Simulation summary

| Compound | Symmetry | System | Method | Remark | Result |
|---|---|---|---|---|---|
| hexagonal palladium silicide | No. 189 | osmium interstitial migration | PBEsol on r2SCAN geometries | not checked against measurements; the whole cell distorts, so it may depend on the cell's size | activation energy for migration within the (001) plane 2.45 eV; migration energy for three-dimensional diffusion 3.33 eV; highest saddle-point energy along the Os diffusion path relative to bulk Os 4.54 eV; interstitial migration energy E_m along a path that never takes a substitutional site 2.95 eV |
| gas-phase reaction between Hf(CH₃O)₄ and CH₃ yielding Hf(CH₃O)₃(HCHO) and CH₄ by abstraction | - | - | transition-state theory with Eckart tunneling on ωB97M-V//ωB97X-D3(BJ) | not checked against measurements | log₁₀ of the second-order rate constant (cm³ molecule⁻¹ s⁻¹) in the infinite-pressure limit at 100 °C -18.0; log₁₀ of the second-order rate constant (cm³ molecule⁻¹ s⁻¹) in the infinite-pressure limit at 200 °C -17.0; log₁₀ of the second-order rate constant (cm³ molecule⁻¹ s⁻¹) in the infinite-pressure limit at 300 °C -16.2; log₁₀ of the second-order rate constant (cm³ molecule⁻¹ s⁻¹) in the infinite-pressure limit at 400 °C -15.6 |
| atom of molybdenum in place of silicon at the coincidence boundary between Si-terminated (111) CoSi₂ and N-terminated (0001) TaN of the WC structure type | - | preferred site, area per solute 0.86 nm², surface cell ratio 7:12, relative rotation 10.9°, residual TaN strain -2.2% / -2.2% | r2SCAN meta-GGA | an idealized interface, with no sites tried inside the TaN; a lower structure may exist; the clean interface may be only metastable | closest Mo-N separation at the solute atom 1.88 Å; closest Mo-Co separation at the solute atom 2.40 Å; Bader charge of the molybdenum solute 1.48 e; atomic volume of the Mo solute (Voronoi) 10.7 Å³ |
| clean rutile TiO₂(110) | - | ordered monolayer of the amine C10H6F17N (R-NH2 → RNH2*, R = 1H,1H,2H,2H-perfluorodecyl), 2.61 molecules/nm², 1 per cell | optB88-vdW on rev-vdW-DF2 geometries | this kind of calculation missed its lab check; sensitive to the slab's thickness; such changes were mostly too negative | ΔWF upon coating (vacuum-level offset, band bending not included) -0.65 eV |
| cleavage of hydrogen from surface-bound CH₃C(CH₂)NC(CH₃)NCH(CH₂)CH₂, with CH₂CH(CH₂)NC(CH₃)NC(CH₂)CH₂ and H both staying adsorbed, on NiAl(100) terminated by aluminum | - | - | rev-vdW-DF2 | not checked against measurements | energy change of the surface reaction, each species adsorbed on its own -0.52 eV |
| β-silicon nitride | - | hafnium–vacancy defect pair (Hf_Si–V_N), on N bonded to 3 Si at 1.73 Å on average, magnetization 0 μB per cell at charge +3 and 1 μB per cell at charge +2, not the lowest-energy form at charge +2 | r2SCAN meta-GGA | one charge is never the lowest (negative U); one charge would lose its carrier to a band; this method missed its lab check | (3+/2+) CTL above the VBM -0.23 eV; (3+/2+) CTL below the CBM 5.22 eV |
| amorphous multicomponent oxide with In, Ga and Zn cations in a mole ratio of 2:3:1 | - | In atom (bonded to 5 O at 2.05 to 2.25 Å), pristine, quenched model 5 | r2SCAN with semicore states | such values missed their lab check, which had only other elements; a learned potential made the glass; the sign means little, as η is near 1 | C_Q(¹¹⁵In) 208 MHz |
| wurtzite-structure ZnO (101̄0) facet taken from the bare state to a surface loading of 8.9 H atoms per nm² | - | reaction 1/2 H2(g) → H(surface), 1.34 nm² slab cell | HSE06//r2SCAN+rVV10 | not checked against measurements | mean differential reaction energy over the coverage step from 6.0 per nm² to this coverage -0.26 eV |
| α-aluminum oxide | No. 167 | carbon–carbon defect pair (C_Al–C_Al), charge +3, spin 1/2, about C1 symmetry, nucleus: Al with 6 O at 1.81 to 2.19 Å, 1.9 Å from the atom with the most spin | HSE06 hybrid DFT | the isotropic part lacks core polarization | smallest-magnitude principal value of the ²⁷Al hyperfine tensor -15.6 MHz; intermediate-magnitude principal value of the ²⁷Al hyperfine tensor -18.9 MHz; aluminum-27 A-tensor principal value with the largest magnitude -19.1 MHz |
| GaN | P63mc | Co on Ga's site at the perfect basal screw dislocation, Burgers vector 1/3⟨11-20⟩, line along ⟨11-20⟩, core structure: shuffle set, in the middle of a six-membered ring, one defect per 12.7 Å of line | r2SCAN meta-GGA | this method missed its lab check in Si | defect–dislocation interaction energy, attraction counted as positive, Fermi energy 0.16 eV above the valence band edge 0.79 eV; defect–dislocation interaction energy, attraction counted as positive, Fermi energy 2.15 eV above the valence band edge 0.69 eV |
| beta-gallium(III) oxide | No. 12 | mercury dopant on a gallium site (Hg_Ga), charge +1, spin 1, on the Ga site with 6 O at a mean 2.00 Å, about Cs symmetry, nucleus: O with 3 Ga at 1.89 to 2.13 Å and 1 Hg at 2.14 Å, 2.14 Å from the atom with the most spin | r2SCAN on HSE06 geometries | in a test radical the isotropic part was over 25% off the all-electron value | isotropic ¹⁷O hyperfine constant A_iso -29.1 MHz; uniaxial hyperfine constant b of the oxygen-17 nucleus (A∥ = a + 2b) -21.4 MHz |
| YAl3N4 | Cm | Pd on Y's site, an ordered alloy, with the pure elements as reservoirs | rev-vdW-DF2 with HSE06 band edges | not checked against measurements | defect formation energy with E_F halfway between the VBM and CBM 5.40 eV; ground-state defect charge for E_F − E_V = E_g/2 0.00 e |